formula & theory & remark & lg(k/s⁻¹) at 300 °C in 100 Pa of N2 \\
\hline
the gas-phase reaction Al(CH2CHCH2)Cl2 → Al(CH2CHCH)Cl + HCl & transition-state theory on CCSD(T)//PBE0-D3(BJ) with Lindemann falloff & the same calculation in ωB97M-V missed its lab check on main-group rates; the saddle lies below the separated products & -7.9 \\